Computed values

RhCoNb6 (P-4m2), 2/2 SL
functional: r2SCAN-L
electronic density of states near the Fermi level (within about 0.4 eV): 0.952 states/eV per atom

antifluorite Mg2C
functional: PBEsol
lattice parameter along the a axis: 5.424 Å
crystallographic density Dx: 2.523 g/cm³
mean NN distance: 2.349 Å
average distance between Mg and its 4 nearest neighbours: 2.349 Å
expt.: density = 2.503 g/cm³ (cubic)

SnGaHf4 (P4/mcc), 1/1 SL
functional: PBEsol
remark: doubtful
optical constant n at 193 nm: 2.064

Hg2Pb2S3Se (R3m)
functional: optB88-vdW
remark: doubtful: it includes the strain energy of another functional's geometry
heat of formation: -0.5 eV per atom

AgTi2Zr2 (Cmme), 2/2 SL
functional: r2SCAN+D3(BJ)
atomic volume: 19 Å^3/atom

ZnPd3Cu2 (P-3m1)
functional: SevenNet-l3i5 (machine-learned potential)
heat of formation: -0.3 eV per atom

NiRh2Ta (Amm2)
functional: PET-OMat-S (machine-learned potential)
bulk modulus B0: 240 GPa

BiCs2SbTe4 (Pm), 2/2 SL
functional: HSE06
crystallographic density Dx: 5.712 g/cm³
mean NN distance: 3.280 Å
lattice parameter along the a axis: 10.38 Å
lattice parameter b: 4.556 Å
lattice constant c: 13.81 Å
β (conventional cell): 99.97 degrees

PdPtAuZn (P4/mmm), 1 + 1 superlattice
functional: HSE06
heat of formation: -0.4 eV per atom

WVTa4 (Pmmm), 2/2 SL
functional: r2SCAN+D3(BJ)-ATM
heat of formation: 0.0 eV per atom

Y2SrH8 (P4/mmm)
functional: PBEsol
atomic volume: 14 Å^3/atom

GaHg3Sr2Ba2 (Pmm2), 1/1 SL
functional: r2SCAN
electronic density of states near the Fermi level (within about 0.4 eV): 0.802 states/eV per atom

ReB (I4_1/amd)
functional: PBEsol
heat of formation: -0.1 eV per atom

antiperovskite Sr3SnO (Pm-3m)
functional: PBEsol
atomic volume: 27 Å^3/atom

Hf4C2TeSe (R3m), 1/1 SL
functional: PBEsol
atomic volume: 16 Å^3/atom

VNbIn2O8 (Amm2), 1/1 SL
functional: r2SCAN
conduction-band effective mass: 2.68 m_e

CuAu2 (Cmcm)
functional: SevenNet-l3i5 (machine-learned potential)
atomic volume: 16 Å^3/atom

CuGeAsS (R3m)
functional: RPA@r2SCAN
heat of formation: -0.3 eV per atom

NbMoIr2Co4 (Pm), 1 + 1 superlattice
functional: PBEsol
electronic density of states near the Fermi level (within about 0.4 eV): 0.866 states/eV per atom

Sc4Co3Ga (P4/mmm)
functional: LDA
magnetization M: 0.0 μB/atom

GaInTa4 (C2/m)
functional: BEEF-vdW
electronic density of states near the Fermi level (within about 0.4 eV): 0.782 states/eV per atom

VInO4-III
functional: PBEsol+U
calculated electronic band gap: 3.1 eV

Zr2CuAsP (P3m1), 2 + 2 superlattice
functional: r2SCAN
atomic volume: 17 Å^3/atom

beta-cristobalite-type GeO2 (I-42d)
functional: MS0
remark: doubtful
hole effective mass (harmonic mean over directions): 3.017 m_e